DFT results

Within DFT (r2SCAN), gallium on the magnesium site (site 1 of 2) in orthorhombic Mg₃CdO₄ in Pmn2₁, #31 (1 in 12) is found to have a substitution energy E_sub of 2.38 eV.
Within SevenNet-0 (machine-learned potential), bismuth on the tin site in Cr3Si-type Mo₃Sn (1 in 8) is found to have a substitution energy E_sub of 2.05 eV.
Au substituting for Ni in NiHfP2 in P4/nmm (1 in 8) was studied in hybrid DFT (HSE06), where its substitution energy E_sub equals 2.46 eV.
Zinc on the iron site in tetragonal FePt₆Cu in P4/mmm, #123 (1 in 4) was studied in DFT (PBEsol), where its substitution energy E_sub equals -0.50 eV.
Within r2SCAN+rVV10, Sc substituting for Mo in a sheet of WMoS4 (1 in 6) (remark: doubtful) is found to have a substitution energy E_sub of 0.10 eV.
Indium on the ruthenium site in orthorhombic RuN₂ in Pnnm, #58 (1 in 8) was studied in MACE-MPA-0 (machine-learned potential), where its substitution energy E_sub equals 0.33 eV.
Within hybrid DFT (HSE06), scandium on the titanium site in cubic Ti₄Ir₇Si₆ in Im-3m, #229 (1 in 8) is found to have a substitution energy E_sub of -1.41 eV.
Fluorine on the oxygen site in hexagonal Zr₃O in P6₃22, #182 (1 in 6) was studied in SevenNet-0 (machine-learned potential), where its substitution energy E_sub equals 1.54 eV.
Sulfur on the nitrogen site in trigonal Zr₂TiMo₃N₆ in P312, #149 (1 in 18) was studied in DFT (PBEsol), where its substitution energy E_sub equals 1.42 eV.
Hafnium on the zirconium site in hexagonal Zr₂GaN in P6₃/mmc, #194 (1 in 16) was studied in hybrid DFT (HSE06), where its substitution energy E_sub equals 0.15 eV.
Tellurium on the sulfur site (site 1 of 4) in monoclinic Li₂CoGeS₄ in Pc, #7 (1 in 16) was studied in r2SCAN+rVV10 (remark: doubtful: it includes the strain energy of another functional's geometry), where its substitution energy E_sub equals 1.36 eV.
Within MACE-MPA-0 (machine-learned potential), cadmium on the palladium site in tetragonal Be₁₂Pd in I4/mmm, #139 (1 in 4) is found to have a substitution energy E_sub of 2.75 eV.
Germanium on the aluminum site (8-fold site) in monoclinic Ca₃Ag₂Al₉ in C2/m, #12 (1 in 18) was studied in MS-PBEl (remark: doubtful: it includes the strain energy of another functional's geometry), where its substitution energy E_sub equals 0.13 eV.
Within DFT (r2SCAN), titanium on the silicon site in AlB2-type YSi₂ (1 in 24) (remark: doubtful) is found to have a substitution energy E_sub of 0.12 eV.
Within DFT (r2SCAN), Sn substituting for Co in CoPt3 in Pm-3m (1 in 8) is found to have a substitution energy E_sub of -0.54 eV.
Within DFT (PBEsol), P substituting for B in Fe4CoB2Si in Fmmm (1 in 8) (remark: doubtful: it relaxed to a cell whose proportions differ from the given one's by over 8%) is found to have a substitution energy E_sub of 0.07 eV.
Within vdW-DF-C09, sulfur on the oxygen site (next to 1 Bi) in orthorhombic KBa₂BiO₅ in Immm, #71 (1 in 20) (remark: doubtful: it includes the strain energy of another functional's geometry) is found to have a substitution energy E_sub of 1.72 eV.
Tin on the zirconium site (next to 3 C and 3 N) in monoclinic Hf₅Zr₂C₃N₄ in Cm, #8 (1 in 6) was studied in PET-MAD-S 1.6 (machine-learned potential), where its substitution energy E_sub equals 5.54 eV.
Zirconium on the scandium site in cubic YScAl₄ in F-43m, #216 (1 in 8) was studied in PET-OMAD-S (machine-learned potential), where its substitution energy E_sub equals -0.09 eV.
Within hybrid DFT (HSE06), zinc on the aluminum site in tetragonal Fe₄AlSi₃ in P4/mmm, #123 (1 in 4) (remark: doubtful: it includes the strain energy of another functional's geometry) is found to have a substitution energy E_sub of 2.00 eV.
Within PET-OMat-S (machine-learned potential), ruthenium on the iridium site in monoclinic Ca₂Ir₂GaAl in C2/c, #15 (1 in 8) is found to have a substitution energy E_sub of 1.22 eV.
Within DFT (LDA), Zr substituting for Sc in ScIn2GaN4 in Cm (1 in 4) (remark: doubtful: it includes the strain energy of another functional's geometry) is found to have a substitution energy E_sub of 1.32 eV.
Within DFT (PBEsol), scandium on the tantalum site in thoreaulite (Ta₂SnO₆) (1 in 8) is found to have a substitution energy E_sub of 1.06 eV.
Sb substituting for Se in CuGePSe in R3m (1 in 13) was studied in r2SCAN+SOC (remark: doubtful: it includes the strain energy of another functional's geometry), where its substitution energy E_sub equals 1.63 eV.
Within DFT (PBEsol), S substituting for O (5-fold site) in KBa3Ru2O9 in P-3m1 (1 in 18) (remark: not the ground state; doubtful: the cell isn't fully relaxed) is found to have a substitution energy E_sub of 1.65 eV.
Arsenic on the tellurium site (site 3 of 5) in low-temperature triclinic IrTe₂ (1 in 30) was studied in hybrid DFT (HSE06) (remark: doubtful: it includes the strain energy of another functional's geometry), where its substitution energy E_sub equals 0.41 eV.
Within DFT (r2SCAN), germanium on the silicon site in tetragonal HfRh₄Zn₂Si in P4/mmm, #123 (1 in 4) is found to have a substitution energy E_sub of 0.67 eV.
Within DFT (r2SCAN), Se substituting for Si (site 1 of 2) in two-layer pseudowollastonite (CaSiO3) in C2/c (1 in 6) (remark: doubtful: two programs disagree under PBEsol) is found to have a substitution energy E_sub of 8.62 eV.
Indium on the bismuth site (site 4 of 4) in monoclinic Bi₈Te₃ in C2/m, #12 (1 in 24) was studied in r2SCAN+rVV10 (remark: doubtful), where its substitution energy E_sub equals 0.58 eV.
Titanium on the scandium site (next to 2 Hf, 9 Sc and 1 Zr) in triclinic Sc₈Hf₂Zr in P-1, #2 (1 in 24) was studied in DFT (PBEsol), where its substitution energy E_sub equals 0.26 eV.
Within optB88-vdW, selenium on the antimony site (next to 4 Ga) in rhombohedral Ga₃Al₂P₃Sb₂ in R3m, #160 (1 in 8) (remark: doubtful: it includes the strain energy of another functional's geometry) is found to have a substitution energy E_sub of -0.42 eV.
Within PET-OMat-S (machine-learned potential), manganese on the cobalt site in tetragonal Fe₂Co in I4/mmm, #139 (1 in 9) is found to have a substitution energy E_sub of 0.50 eV.